* oxygen-vacancy–nitrogen complex near the interface of an amorphous HfO$_{2}$ film on amorphous InGa$_{3}$Zn$_{2}$O$_{8}$, z = 2.5 Å into amorphous InGa$_{3}$Zn$_{2}$O$_{8}$, with z = 0 at interface 1: HISS (remark: one site in one model; includes a wider rearrangement of the stack; its depth differs with its charge; the same calculation in HSE06 missed its lab check) +5/+4 trap level above the valence band edge of amorphous InGa$_{3}$Zn$_{2}$O$_{8}$ 1.35 eV
* La substituting for Al near the a-Al$_{2}$O$_{3}$/a-InGa$_{3}$Zn$_{2}$O$_{8}$ interface, distance to interface 1 = 0.4 Å, in a-InGa$_{3}$Zn$_{2}$O$_{8}$, O coordination number 5: r2SCAN meta-GGA (remark: one site in one model; one charge is only metastable; the glass itself may hold the carrier; not converged with the cell's size) +1/0 trap level above the valence band edge of amorphous InGa$_{3}$Zn$_{2}$O$_{8}$ -0.02 eV